Q: What does GGA-PBEsol give for Cd at the Zn position (CdZn) in Zn₄PdHf (P6/mmm) (1 in 24)?
A: The density of electronic states g(E) within roughly 0.4 eV on either side of the Fermi level is 0.342 states/eV per atom.

Q: What does GGA-PBEsol give for the (10-10) surface of TaWGe (P-62m) (6.1 Å film)?
A: The work function φ is 4.72 eV.